(001)-oriented anatase TiO₂ after surface hydroxylation (4.7 × 10¹⁴ terminal OH groups/cm²), C atom (bonded to H, C and N; one of 2 alike) of intact adsorbed 1,3-dimethylimidazol-2-ylidene, 0.78 nm⁻² coverage by PBEsol ΔSCF on r2SCAN+rVV10 geometries (remark: the real surface's full reconstruction is left out; at best metastable, as a reacted form is lower) => core-level C 1s binding energy (from the vacuum level of the adsorbate-free surface, calibrated to one measured line) 291.40 eV
atomic Cl adsorbed on Ni/Si-terminated NiSi(111) precovered with 0.6 iPr-dad per nm², 1.54 nm² cell, iPr-dad: 1,4-diisopropyl-1,4-diazabutadiene by rev-vdW-DF2 => shortest bond from adsorbate Cl to surface Si 2.12 Å
O-deficient orthorhombic Pca2_1 HfO₂ with uncompensated vacancies on 3.12% of the O sites, (001)-oriented film under -2% in-plane biaxial strain, Hf₃₂O₆₂ cell, homogeneous polarization reversal in which the polar layers become spacers and the spacers become polar by DFT (PBEsol) (remark: not checked against measurements) => switching barrier 77.1 meV per formula unit, energy of the reversed state relative to the start, with the dopants left in place 9.8 meV per formula unit, spontaneous polarization (half the charge switched along c) 60.9 μC/cm²
clean Ge(001)-2×1, reaction PH2C(CH3)3(g) → PHC(CH3)3* + H* (dissociative adsorption) at neighbouring atoms of two dimers in one row (bare Ge and bare Ge), 2.56 nm² cell by HSE06-D3(BJ)//r2SCAN+rVV10 (remark: not checked against measurements) => adsorption energy before reaction (negative if bound) -1.69 eV, reaction energy (from the separated reactants to the product) -1.53 eV
β-Si₃N₄ (space group P6₃/m), boron–magnesium defect pair (B_Si–Mg_Si), defect charge 0, electron spin 1/2, point symmetry ~C1 by DD-PBE0 on HSE06 geometries => net spin on all the B atoms 0.00 electrons, net spin on all the Mg atoms 0.00 electrons, net spin on all the N atoms 0.95 electrons, net spin on all the Si atoms 0.05 electrons
ferroelectric orthorhombic HfO₂, strontium–strontium defect pair (Sr_Hf–Sr_Hf), minimum-energy configuration at every charge state by hybrid DFT (HSE06) (remark: the supercell may bias an open shell's anisotropy; not checked against measurements) => slope of the formation energy with tensile biaxial strain in the (001) plane (charge 0) -451 meV/%, slope of the formation energy with tensile strain under uniaxial stress along [100] (charge 0) -97 meV/%
interstitial O near the SiO₂/4H-SiC interfaces on both polar faces, 0.6 Å into the amorphous SiO2 from interface 2, the C face, (000-1), of 4H-SiC against SiO2, bonded to 1 C + 2 Si at charge +2, bonded to 2 Si at charge -2 by hybrid DFT (HSE06) (remark: one site in one model; a metastable level; its depth differs with its charge; this method missed its lab check) => transition level above valence band of 4H-SiC (+2/+1) 0.57 eV, transition level below conduction band of 4H-SiC (+2/+1) 2.56 eV, transition level above valence band of amorphous SiO2 (+2/+1) 2.89 eV, transition level below conduction band of amorphous SiO2 (+2/+1) 4.58 eV
the aqueous cleavage of the Si-Si bond of SiF-Si at a corner of a ten-atom cage cut from silicon and capped with H, as on a (111) face (a cluster model of silicon) by water (helped by NH3), 3 further explicit waters, etchant at 1 mol/L, associative path by LC-ωPBE-D3(BJ)/SMD//B3LYP-D4 (remark: this method missed its lab check; the change with temperature is unreliable) => log10 of the Eyring rate per bond in s⁻¹ (80 °C, 1 mol/L of etchant) 2.0
reaction (CH3)2NNH2* → N(CH3)2* + NH2* on Ru(0001) precovered with 1.3 dmpd per nm², 1.59 nm² cell, dmpd: 2,4-dimethylpentadienyl by r2SCAN+rVV10//rev-vdW-DF2 (remark: the same calculation in rev-vdW-DF2 missed its lab check on clean surfaces' barriers; any barrier to entering the layer is left out) => energy of the transition state relative to the gas-phase reactant -1.23 eV
NbN (space group P-6m2), Sc migration by the vacancy mechanism, on Nb's site, paired with a vacancy of Nb by optB86b-vdW on r2SCAN geometries (remark: the same calculation in r2SCAN missed its lab check) => activation energy of diffusion at a fixed vacancy concentration 2.60 eV
amorphous In-Ga-Zn oxide (In:Ga:Zn = 1:2:1), In atom (with a share of the trapped electrons; neighbours O at 2.19 and 2.26 Å; nearest metal Zn at 2.93 Å; 2.32 Å from the defect) at an O vacancy holding one H (charge -1; as H on metal; the missing O was bonded to 1 In and 2 Zn; nearest metals Zn at 1.7 Å, Zn at 1.9 Å, In at 2.3 Å, Ga at 3.3 Å and Ga at 3.7 Å) by DFT (r2SCAN) (remark: a learned potential made the glass; metals trap two of the electrons, and in HSE06 such forms are almost never as stable as charge +1) => gain of s electrons in the atom's sphere (relative to the same atom without the defect) 0.39
formation of Ti(NH₂)* and CH₃CH(CH₃)OH* from Ti(CH₃CH(CH₃)OH)(NH₂)* on TiN(100) terminated by both N and Ti atoms by optB88-vdW//rev-vdW-DF2 (remark: the same calculation in rev-vdW-DF2 missed its lab check; only an estimate, as no saddle converged) => activation barrier from the adsorbed reactant 0.50 eV
CH₃CH₂OH(ads) → CH₃CH₂O(ads) + H(ads) on Mo(110) at a (CH₃)₃CN precoverage of 2.9 nm⁻², lateral cell area: 1.75 nm² by harmonic transition-state theory on RPBE//rev-vdW-DF2 (remark: any barrier to entering the layer is left out) => log10 of the reaction probability per collision from the gas (300 °C, if the layer doesn't block it) -13.8
bare RuAl(110), N atom (bonded to 2 H and C, and to Ru of the surface) of intact adsorbed EtNH2, coverage 1.00 per nm² by r2SCAN on r2SCAN+rVV10 geometries => Bader charge of N (ground state) -1.15 e, Bader charge of N (with the core hole, counting its charge) -1.25 e, adsorbate's gain of Bader electrons with the core hole (which overstates the charge transfer) 0.44
amorphous gallium zinc oxide with an atomic Ga:Zn ratio of 5:1, hydroxyl's O at interstitial H (charge +1) by r2SCAN with a full core hole (remark: such values missed their lab check; a learned potential made the glass; some sites include a lasting rearrangement of the glass) => shift of the onset of the O K-edge absorption (relative to the same atom without the defect, mean over the 24 sites where it's bonded to 2 Ga) 1.86 eV, shift of the onset of the O K-edge absorption (relative to the same atom without the defect, mean over the 3 sites where it's bonded to 2 Ga and 1 Zn) 1.49 eV, shift of the onset of the O K-edge absorption (relative to the same atom without the defect, mean over the 4 sites where it's bonded to 1 Ga and 1 Zn) 1.59 eV, shift of the centroid of the O K-edge absorption (relative to the same atom without the defect, mean over 33 sites) 0.98 eV, shift of the centroid of the O K-edge absorption (relative to the same atom without the defect, lowest of 33 sites) 0.34 eV, shift of the centroid of the O K-edge absorption (relative to the same atom without the defect, highest of 33 sites) 1.77 eV
I(ads) on Rh(111) carrying 1.3 preadsorbed hfac ligands per square nanometre, 1.57 nm² cell, hfac: hexafluoroacetylacetonate by RPBE//rev-vdW-DF2 (remark: the same calculation in rev-vdW-DF2 missed its lab check on clean surfaces; the clean surface's cell may differ in width) => change in adsorption energy from the clean surface (positive if weaker) 0.01 eV